First-principles data

rhombohedral Y6CoO12 (space group R-3) by DFT-HSE06 (remark: doubtful: the run may have ended in a false, metastable or unconverged electronic or spin state) -> theoretical band gap 0.00 eV
orthorhombic ScInN2 (space group Pmmn), pressurized to 4 GPa by DD-RSH-CAM -> theoretical band gap 2.97 eV